DFT results

AgInHfBr6 in R3
functional: vdW-DF-cx
net magnetic moment: 0.00 μB per atom

chalcopyrite CdGeAs2 in I-42d
functional: r2SCAN+rVV10
net magnetic moment: 0.00 μB per atom

Li9Cr2F15 in P-1
functional: r2SCAN+U
remark: the magnetic order is undecided
net magnetic moment: 0.23 μB per atom

MgCr2O4 in Cmcm
functional: r2SCAN+U
net magnetic moment: 0.00 μB per atom

Na2Sc2Sb2O in I4/mmm
functional: r2SCAN+rVV10
net magnetic moment: 0.00 μB per atom

NaBaP in P6_3/mmc
functional: r2SCAN+rVV10
net magnetic moment: 0.00 μB per atom

Bi2SbTeI in R3m
functional: rev-vdW-DF2
net magnetic moment: 0.00 μB per atom

LiBeB2N3 in Cmcm
functional: r2SCAN+rVV10
net magnetic moment: 0.00 μB per atom

TiRh7 in Fm-3m
functional: PBEsol
net magnetic moment: 0.00 μB per atom

defect chalcopyrite HgGa2Te4 in I-4
functional: r2SCAN+rVV10
net magnetic moment: 0.00 μB per atom

KInGe2O6 in C2/c
functional: r2SCAN
net magnetic moment: 0.00 μB per atom

Hg2NbCl7 in I-4m2
functional: r2SCAN+rVV10
net magnetic moment: 0.00 μB per atom

BaZn2(PO4)2 in P2_1/c
functional: r2SCAN
net magnetic moment: 0.00 μB per atom

Li2SnGeS4 in C2
functional: r2SCAN+rVV10
net magnetic moment: 0.00 μB per atom

NaVO3 in R3m
functional: r2SCAN
net magnetic moment: 0.00 μB per atom

LiGeP in P6_3mc
functional: r2SCAN
net magnetic moment: 0.00 μB per atom

Rb2ZrSCl4 in P4/mmm
functional: r2SCAN
net magnetic moment: 0.00 μB per atom

KTlCl4 in I4_1/a
functional: optB86b-vdW
net magnetic moment: 0.00 μB per atom

Na2TlAgF6 in R3
functional: r2SCAN
net magnetic moment: 0.00 μB per atom

La3Y2C in P6_3/mmc
functional: PBEsol
net magnetic moment: 0.00 μB per atom

Li2CoH4 in I4/mmm
functional: r2SCAN
net magnetic moment: 0.00 μB per atom

PbPdTe in P2_13
functional: r2SCAN+rVV10
net magnetic moment: 0.00 μB per atom

Sr2SnI6 in R-3m
functional: r2SCAN+rVV10
net magnetic moment: 0.00 μB per atom

NaReO3 in Pm-3m
functional: r2SCAN
remark: the magnetic order is undecided
net magnetic moment: 0.00 μB per atom